Simulation summary

Calculations on an O atom (bonded to 1 In, 1 Ga and 1 Zn; 2.65 Å from the defect) at interstitial H (charge -1; as H on metal; nearest metals Ga at 1.8 Å, In at 2.0 Å, Zn at 2.3 Å, Ga at 2.9 Å and In at 3.2 Å) in InGaZnO4 with an amorphous structure with HSE06 on r2SCAN geometries (remark: such values missed their lab check; a learned potential made the glass; usually not the lowest form at this charge; includes a lasting rearrangement of the glass) yield an electric quadrupole coupling constant C_Q of the O-17 nucleus of 5.68 MHz.

With HSE06 on r2SCAN geometries, we obtain for an O atom (bonded to 3 In and 1 Zn; 2.72 Å from the defect) at interstitial H (charge +1; as a hydroxyl; nearest metals In at 2.7 Å, Ga at 2.7 Å, In at 2.7 Å, In at 2.8 Å and In at 2.9 Å) in a-In–Ga–Zn–O with cation ratio In:Ga:Zn = 4:1:1 (remark: such values missed their lab check; a learned potential made the glass) an electric quadrupole coupling constant C_Q of the O-17 nucleus of 1.23 MHz.

With r²SCAN, we obtain for an O atom (bonded to 3 In and 1 Zn; 2.67 Å from the defect) at an O vacancy holding one H (charge -1; as H on metal; the missing O was bonded to 1 In, 1 Ga and 2 Zn; nearest metals In at 1.4 Å, In at 2.1 Å, In at 2.1 Å, Zn at 3.0 Å and Ga at 3.4 Å) in a-In–Ga–Zn–O with cation ratio In:Ga:Zn = 4:2:3 (remark: such values missed their lab check; a learned potential made the glass; metals trap two of the electrons, and in HSE06 such forms are almost never as stable as charge +1) an electric quadrupole coupling constant C_Q of the O-17 nucleus of 3.04 MHz and an EFG asymmetry parameter η of 0.18.

With r²SCAN, we obtain for an O atom (bonded to 3 In; 3.45 Å from the defect) at an O vacancy holding one H (charge +1; as H on metal; the missing O was bonded to 4 In; nearest metals In at 2.0 Å, In at 2.2 Å, In at 2.8 Å, In at 3.0 Å and In at 3.6 Å) in a-In-Zn-O (cation ratio In:Zn = 5:1) (remark: such values missed their lab check; a learned potential made the glass) an electric quadrupole coupling constant C_Q of the O-17 nucleus of 3.72 MHz and an EFG asymmetry parameter η of 0.15.

Calculations on an O atom (bonded to 1 Ga and 3 Zn; 3.00 Å from the defect) at an O vacancy holding one H (charge -1; as H on metal; the missing O was bonded to 2 Ga and 2 Zn; nearest metals Ga at 1.3 Å, Zn at 1.8 Å, Zn at 2.1 Å, Zn at 3.2 Å and Zn at 3.4 Å) in a-Ga-Zn-O (cation ratio Ga:Zn = 1:1) with LAK on r2SCAN geometries (remark: such values missed their lab check; a learned potential made the glass; metals trap two of the electrons, and in HSE06 such forms are almost never as stable as charge +1) yield an electric quadrupole coupling constant C_Q of the O-17 nucleus of 3.60 MHz.

With r²SCAN, we obtain for an O atom (bonded to 1 In, 1 Ga and 1 Zn; 3.13 Å from the defect) at an O vacancy holding one H (charge +1; as H on metal; the missing O was bonded to 2 In and 1 Zn; nearest metals In at 1.9 Å, Zn at 2.3 Å, In at 2.6 Å, Ga at 2.9 Å and Ga at 3.3 Å) in a-In–Ga–Zn–O with cation ratio In:Ga:Zn = 3:2:1 (remark: such values missed their lab check; a learned potential made the glass; includes a lasting rearrangement of the glass) an electric quadrupole coupling constant C_Q of the O-17 nucleus of -5.58 MHz and an EFG asymmetry parameter η of 0.74.

Calculations on an O atom (bonded to 2 In and 1 Zn; 2.83 Å from the defect) at interstitial H (charge -1; as H on metal; nearest metals In at 2.0 Å, In at 2.0 Å, Zn at 2.8 Å, In at 2.9 Å and In at 3.8 Å) in a-In-Zn-O (cation ratio In:Zn = 1:1) with HSE06 on r2SCAN geometries (remark: such values missed their lab check; a learned potential made the glass; usually not the lowest form at this charge) yield an electric quadrupole coupling constant C_Q of the O-17 nucleus of 4.89 MHz.

With LAK on r2SCAN geometries, we obtain for an O atom (bonded to 1 In and 2 Ga; 2.69 Å from the defect) at an O vacancy (charge +2; the missing O was bonded to 2 Ga and 1 Zn; nearest metals Ga at 1.7 Å, Zn at 1.9 Å, Ga at 1.9 Å, Zn at 3.3 Å and In at 3.3 Å) in a-In–Ga–Zn–O with cation ratio In:Ga:Zn = 1:1:2 (remark: such values missed their lab check; a learned potential made the glass; the structure isn't a minimum in HSE06; includes a lasting rearrangement of the glass) an electric quadrupole coupling constant C_Q of the O-17 nucleus of 5.82 MHz.

Calculations on an O atom (bonded to 1 In and 2 Zn; to 1 In and 3 Zn without the defect; 3.29 Å from the defect) at interstitial H (charge -1; as a hydroxyl; nearest metals Zn at 2.3 Å, Zn at 2.3 Å, Zn at 2.4 Å, Zn at 2.5 Å and Zn at 2.7 Å) in a-In-Zn-O (cation ratio In:Zn = 1:3) with LAK on r2SCAN geometries (remark: such values missed their lab check; a learned potential made the glass; it may ionize in a larger cell; metals trap two of the electrons, and in HSE06 such forms are almost never as stable as charge +1; includes a lasting rearrangement of the glass) yield an electric quadrupole coupling constant C_Q of the O-17 nucleus of 4.08 MHz.

Calculations on an O atom (bonded to 2 In and 1 Zn; 3.24 Å from the defect) at an O vacancy (charge 0; the missing O was bonded to 1 Ga and 3 Zn; nearest metals Zn at 1.5 Å, Ga at 1.5 Å, Zn at 2.0 Å, Zn at 2.3 Å and Zn at 3.4 Å) in amorphous In-Ga-Zn oxide (In:Ga:Zn = 1:3:6) with HSE06 on r2SCAN geometries (remark: such values missed their lab check; a learned potential made the glass) yield an electric quadrupole coupling constant C_Q of the O-17 nucleus of 6.27 MHz.

With r2SCAN with semicore states, we obtain for an O atom (bonded to 4 In at 2.11 to 2.23 Å) in In2O3 with an amorphous structure (defect-free, quenched sample 2) (remark: such values missed their lab check; a learned potential made the glass) an electric quadrupole coupling constant C_Q of the O-17 nucleus of -2.31 MHz.

With HSE06 on r2SCAN geometries, we obtain for an O atom (bonded to 2 In and 2 Zn; 2.52 Å from the defect) at an O vacancy (charge +2; the missing O was bonded to 2 In, 1 Ga and 1 Zn; nearest metals In at 1.9 Å, Zn at 2.0 Å, Ga at 2.4 Å, In at 2.6 Å and Zn at 3.2 Å) in a-In–Ga–Zn–O with cation ratio In:Ga:Zn = 1:1:4 (remark: such values missed their lab check; a learned potential made the glass) an electric quadrupole coupling constant C_Q of the O-17 nucleus of 2.68 MHz.